With HSE06-D3(BJ)//r2SCAN+rVV10, we obtain for the reaction H2(g) + Cl* → H* + HCl(g) (exchange with a surface group; the two bonds swap partners) at a surface Si atom on Cl-covered Si(001)-2×1, with one C atom just under the site (2.36 nm² cell) (remark: not checked against measurements) a forward reaction barrier from the adsorbed state of 1.91 eV, a TS energy vs. separated reactants of 1.86 eV and a backward barrier from the adsorbed products of 1.34 eV.